Calculated properties

Compound, Space group, Case, Functional, Remark, Result
Zr8AlIn3, Imm2, -, N12, -, electronic density of states near the Fermi level (within about 0.4 eV) 1.004 states/eV per atom; formation energy referenced to the P63/mmc phases of Zr2In and Zr2Al 3.244 meV/atom
MgCdZnS3, "Cm, no. 8", "neutral Cd vacancy defect (Vac_Cd), 36-atom supercell, referenced to the pure elements", r2SCAN+rVV10, -, ΔEf 4.70 eV
Nb2MoSe2Te4, "P3m1, no. 156", "Cl dopant on a Se site (Cl_Se) (site 1 of 2), substituted fraction x = 1/8", MS-B86bl, "doubtful: the cells may differ in a second way, such as a distortion that only some of them made, so their differences needn't come from the stated change", electronic density of states near the Fermi level (within about 0.4 eV) 0.693 states/eV per atom
Cs2KRbCa4Bi4, "I4mm, no. 107", -, GGA-PBEsol, -, atomic volume 42.3 A^3/atom